DFT results

* Si₄GeC₃ (space group P4̄3m), under uniaxial strain of -1% in the [111] direction: PBE lattice parameter a 4.675 Å, density 3.592 g cm⁻³, average nearest-neighbor distance ⟨dNN⟩ 1.995 Å, min. Ge–1NN distance 2.209 Å, distance from Ge to its farthest first-shell neighbor 2.213 Å, mean transverse normal strain 0.177 %
* Ga2NCl (space group Pmn21): rev-vdW-DF2 formation energy from the elements -0.44 eV per atom
* PdNi (space group Fd-3m): LDA (remark: doubtful: it includes the strain energy of another functional's geometry) energy per atom referenced to the R3̄m atomic arrangement 9.464 meV per atom
* CoTi (space group Pm-3m): PBE mean density of states in a window of roughly ±0.2 eV centred on EF 0.895 states/eV per atom, spin polarization P close to the Fermi level 38.32 %, maximum spin magnetic moment on a single atom 0.909 μB